DFT results

[PBEsol on r2SCAN geometries] RuTi (Pm-3m, cubic), K impurity, chemical-potential range limited by precipitation of the pure elements or by vacancies forming spontaneously, without other compounds as competing phases (remark: the same calculation in r2SCAN missed its lab check; may not be converged with the cell's size; this route is in doubt): equilibrium Ea for Ti-vacancy-assisted diffusion from the ground-state site, Ru-rich = 4.84 eV, equilibrium activation energy for diffusion by the Ti vacancy mechanism, relative to its most stable site (Ti-rich limit) = 7.13 eV
[optB86b-vdW on r2SCAN geometries] TiB2 (P6/mmm, hexagonal), Nb impurity, chemical-potential range limited by precipitation of the pure elements or by vacancies forming spontaneously, without other compounds as competing phases (remark: the same calculation in r2SCAN missed its lab check; may not be converged with the cell's size; this route is in doubt): equilibrium activation energy for diffusion by the Ti vacancy mechanism, relative to its most stable site (Ti-rich limit) = 12.22 eV, equilibrium Ea for Ti-vacancy-assisted diffusion from the ground-state site, B-rich = 8.93 eV
[PBEsol on r2SCAN geometries] Ti2N (P42/mnm, tetragonal), Fe impurity, chemical-potential range limited by precipitation of the pure elements or by vacancies forming spontaneously, without other compounds as competing phases (remark: the same calculation in r2SCAN missed its lab check): equilibrium activation energy for diffusion by the Ti vacancy mechanism, relative to its most stable site (Ti-rich limit) = 6.16 eV, equilibrium Ea for Ti-vacancy-assisted diffusion from the ground-state site, N-rich = 3.75 eV